DFT results

We ran LAK on r2SCAN geometries on an O atom (bonded to 1 In and 2 Ga; 2.77 Å from the defect) at an O vacancy (charge 0; the missing O was bonded to 3 In and 1 Ga; nearest metals Ga at 1.6 Å, In at 2.0 Å, In at 2.6 Å, In at 2.6 Å and In at 3.6 Å) in amorphous multicomponent oxide with In, Ga and Zn cations in a mole ratio of 3:2:1 (remark: such values missed their lab check; a learned potential made the glass) and found that its NQCC C_Q for ¹⁷O is 5.13 MHz. We ran LAK on r2SCAN geometries on an O atom (bonded to 1 In and 2 Ga; 3.93 Å from the defect) at an O vacancy (charge +2; the missing O was bonded to 3 In; nearest metals In at 2.2 Å, In at 2.4 Å, In at 2.7 Å, Ga at 2.8 Å and Zn at 3.3 Å) in amorphous multicomponent oxide with In, Ga and Zn cations in a mole ratio of 2:3:1 (remark: such values missed their lab check; a learned potential made the glass; the sign means little, as η is near 1) and found that its NQCC C_Q for ¹⁷O is -5.47 MHz. We ran DFT-r2SCAN on an O atom (bonded to 1 Ga and 2 Zn at 1.86 to 1.96 Å) in amorphous Ga-Zn oxide (Ga:Zn = 1:1) (defect-free, quenched sample 8) (remark: such values missed their lab check; a learned potential made the glass) and found that its NQCC C_Q for ¹⁷O is 5.15 MHz and its asymmetry parameter of the nuclear quadrupole interaction is 0.28. When an O atom (bonded to 1 In, 2 Ga and 1 Zn; 2.69 Å from the defect) at an O vacancy holding two H (charge 0; as two H on metals; the missing O was bonded to 3 Ga and 1 Zn; nearest metals Ga at 1.7 Å, Ga at 2.0 Å, Ga at 2.4 Å, Zn at 2.7 Å and Ga at 3.5 Å) in amorphous multicomponent oxide with In, Ga and Zn cations in a mole ratio of 1:4:1 is calculated with DFT-r2SCAN (remark: such values missed their lab check; a learned potential made the glass; the sign means little, as η is near 1), the NQCC C_Q for ¹⁷O is 2.48 MHz and the asymmetry parameter of the nuclear quadrupole interaction is 0.90. We ran HSE06 on r2SCAN geometries on an O atom (bonded to 3 Ga at 1.83 to 2.02 Å) in amorphous Ga2O3 (defect-free, quenched sample 5) (remark: such values missed their lab check; a learned potential made the glass) and found that its NQCC C_Q for ¹⁷O is 5.36 MHz. We ran HSE06 on r2SCAN geometries on an O atom (bonded to 2 Ga and 1 Zn at 1.79 to 1.97 Å) (the lower in coupling of 2 such) in amorphous Ga-Zn-O with Ga:Zn = 5:1 (defect-free, quenched sample 3) (remark: such values missed their lab check; a learned potential made the glass) and found that its NQCC C_Q for ¹⁷O is 4.93 MHz. When an O atom (bonded to 2 Ga and 1 Zn at 1.82 to 1.94 Å) in amorphous In-Ga-Zn oxide (In:Ga:Zn = 2:1:3) (defect-free, quenched sample 3) is calculated with DFT-r2SCAN (remark: such values missed their lab check; a learned potential made the glass), the NQCC C_Q for ¹⁷O is 5.16 MHz and the asymmetry parameter of the nuclear quadrupole interaction is 0.39. When an O atom (bonded to 3 Zn; to 4 Zn without the defect; 2.07 Å from the defect) at an O vacancy (charge +2; the missing O was bonded to 4 Zn; nearest metals Zn at 1.8 Å, Zn at 1.9 Å, Zn at 2.0 Å, Zn at 2.1 Å and Zn at 3.0 Å) in amorphous In-Zn-O with In:Zn = 1:3 is calculated with HSE06 on r2SCAN geometries (remark: such values missed their lab check; a learned potential made the glass), the NQCC C_Q for ¹⁷O is 3.78 MHz. When an O atom (bonded to 3 In and 1 Zn at 1.99 to 2.22 Å) in amorphous In-Zn-O with In:Zn = 5:1 (defect-free, quenched sample 5) is calculated with DFT-r2SCAN (remark: such values missed their lab check; a learned potential made the glass), the NQCC C_Q for ¹⁷O is -1.18 MHz and the asymmetry parameter of the nuclear quadrupole interaction is 0.74. We ran LAK on r2SCAN geometries on an O atom (bonded to 2 Ga and 1 Zn; 2.99 Å from the defect) at an O vacancy holding one H (charge -1; as H on metal; the missing O was bonded to 3 Ga; nearest metals Ga at 1.6 Å, Ga at 1.7 Å, Ga at 2.2 Å, Zn at 3.3 Å and Ga at 3.5 Å) in amorphous Ga-Zn-O with Ga:Zn = 2:1 (remark: such values missed their lab check; a learned potential made the glass; metals trap two of the electrons) and found that its NQCC C_Q for ¹⁷O is 4.33 MHz. We ran HSE06 on r2SCAN geometries on an O atom (bonded to 2 In and 2 Zn; 2.08 Å from the defect) at an O vacancy holding two H (charge +2; as one H on metal and a hydroxyl; the missing O was bonded to 2 In and 2 Zn; nearest metals In at 2.1 Å, Zn at 2.1 Å, Zn at 2.4 Å, In at 2.8 Å and Zn at 3.0 Å) in amorphous In-Zn-O with In:Zn = 1:2 (remark: such values missed their lab check; a learned potential made the glass) and found that its NQCC C_Q for ¹⁷O is 3.44 MHz. When an O atom (bonded to 1 Ga and 2 Zn at 1.83 to 1.93 Å) in amorphous multicomponent oxide with In, Ga and Zn cations in a mole ratio of 1:3:6 (defect-free, quenched sample 8) is calculated with HSE06 on r2SCAN geometries (remark: such values missed their lab check; a learned potential made the glass), the NQCC C_Q for ¹⁷O is 4.38 MHz.